Calculated properties

Sn₃Te₂Se [Pnma, No. 62] by r²SCAN => volume 32 Å³/atom
MoZr₅ [C2/m, No. 12], spin-orbit: if heavy by anisotropic Eliashberg theory in r²SCAN => superconducting temperature by anisotropic Eliashberg theory in r2SCAN, with any correction for spin-orbit coupling 8.6 K
Pb2AsS [R-3m] by r²SCAN+rVV10 => density 8.36 g/cm³, energy above competing phases 121 meV/atom, cohesive energy 3.34 eV/atom, states at Fermi level 0.69 per eV per atom
ditungsten boride [I4/mcm, No. 140] by r²SCAN => bulk modulus 349 GPa
chalcopyrite zinc germanium arsenide by HSE => calculated least direct gap 1.04 eV; vs experiment: band gap 1.15 eV
FePtO2 [R-3m] by r²SCAN+U => bulk modulus 200 GPa
Al₂Be₂Sr₂O₇ [R3̄m, No. 166] by r²SCAN+rVV10 => energy of formation -3.1 eV/atom
ice XI (water) by optB86b-vdW => energy of formation -1.0 eV/atom; vs experiment: H2O (ice, P63/mmc): formation enthalpy -292.72 kJ/mol (298 K)
Zn3AsI3 [Pmm2], (011) surface by r²SCAN+rVV10 => surface energy 0.5 J/m2
BeSiSb₂ [I4̄2d, No. 122], start: r²SCAN by GW (G0W0@r²SCAN) => calculated band gap 1.1 eV
nitrogen trifluoride [P6₃mc, No. 186] by a learned potential, harmonic, on a structure that the potential relaxed and DFT didn't => lowest optical phonon at Γ (negative if imaginary) by a learned potential 6 cm⁻¹, highest phonon at Γ without the LO shift by a learned potential 1053 cm⁻¹, lowest phonon among the waves that double the cell (negative if imaginary) by a learned potential 20 cm⁻¹, most imaginary phonon (negative, or 0 if there is none) by a learned potential 0 cm⁻¹, top of the phonon spectrum by a learned potential 1054 cm⁻¹, mean phonon frequency by a learned potential 405 cm⁻¹
Y₂SrTe₈Se₂ [P4̄m2, No. 115] by vdW-DF3-opt2 => density 6.12 g/cm³, energy above competing phases 85 meV/atom, states at Fermi level 0.25 per eV per atom